Task: estimate the PET-OMat-S (machine-learned potential) result for K$_2$Mn$_2$O$_3$ (P2$_1$/c, monoclinic) (-0.75% (100) biaxial strain).
Answer: E(ε) − E(0) 0.539 meV per atom and average in-plane stress (σ$_{xx}$ + σ$_{yy}$)/2 (tensile > 0) -0.698 GPa

Q: What does DFT (PBE) give for In$_2$Ga$_4$PAs$_5$ (Pm, monoclinic) (+2.4% (001) biaxial strain)?
A: The E(ε) − E(0) is 10.72 meV per atom and the average in-plane stress (σ$_{xx}$ + σ$_{yy}$)/2 (tensile > 0) is 2.824 GPa.

Q: What does r2SCAN meta-GGA give for NbP (I4$_1$md, tetragonal) (-3% [110] uniaxial strain)?
A: The E(ε) − E(0) is 17.92 meV per atom and the uniaxial stress (tension positive) is -11.88 GPa.

Q: What does DFT (PBEsol) give for Mg2SO (P4/mmm) (-1% biaxial strain in the (001) plane)?
A: The E(ε) − E(0) is 2.062 meV per atom and the average in-plane stress (σ$_{xx}$ + σ$_{yy}$)/2 (tensile > 0) is -2.324 GPa.